Computed values

Crystal & Space group & Method & Calculated band-gap energy [eV] \\
\hline
HgV2O6 & Pbcn & hybrid DFT (HSE06) & 3.42 \\